Simulation summary

## rhombohedral ordered ZnS0.6Se0.4 (R3m, no. 160)
PBEsol results
mean atomic volume: 20 Å³/atom

## rhombohedral CoNiSi4 (R-3m, no. 166), biaxially strained by +1% in the (0001) plane
LDA results
mean atomic volume: 12 Å³/atom

## anatase TiO2, biaxially strained by -1.5% in the (001) plane
PBEsol results
computed energy band gap: 2.2 eV
measured: unstrained TiO2 (anatase, I41/amd): band gap 3.2 eV

## murdochite-type Ni6MnO8, -1.5% axial strain in the [110] direction
MACE-MPA-0 (machine-learned potential) results
remark: not the ground state
E_strained − E_unstrained: 1.725 meV per atom
axial stress under uniaxial loading (tensile positive): -3.594 GPa